First-principles data

Crystal, Symmetry, Case, Theory, Ionization energy [eV]
orthorhombic ordered In₀.₄Ga₀.₆As₀.₂Sb₀.₈(010) surface, No. 44, 4.4 Å thin film, HSE06, 5.1
magnesium metagermanate (MgGeO₃), -, "(110) surface slab, ≈8 Å thick, O → Se substitution at the outermost O sites", HSE06, 5.4
monoclinic ordered Hg₀.₄Zn₀.₆Se₀.₆Te₀.₄(010) surface, No. 8, 8.5 Å thin film, r2SCAN+D3(BJ)-ATM, 5.6
monoclinic Hf₂ZrSnS₈, No. 12, "2D form, thickness 1 layer", HSE12, 7.4